rev-vdW-DF2//r2SCAN+rVV10 run on HexSH adsorbed on bare monoclinic WO3(001), coverage 0.92 per nm², intact (remark: not checked against measurements) finished: adsorption energy (negative if bound) = -1.19 eV
RPBE//rev-vdW-DF2 run on MoOCl(ads) on β-Mo2N(001) (Mo/N-term.) (remark: the same calculation in rev-vdW-DF2 missed its lab check) finished: adsorption energy E_ads (negative = bound) = -4.45 eV, ΔE_form (ref. Mo(s), HCl(g), H2O(g), H2(g)) = -1.71 eV